At the r2SCAN+D4 level, TiO(C2O4) (space group Imm2) (remark: without LO-TO splitting) shows a highest zone-center phonon of 1664 cm⁻¹.
At the r2SCAN+rVV10 with independent particles and HSE06's gap, where absorption reaches 1 per μm level, monoclinic Au1 Br3 K1 (space group C2/m) (remark: by direct transitions alone, 0.04 eV above the indirect gap) shows a photon energy at which absorption reaches 1 per μm of 1.05 eV.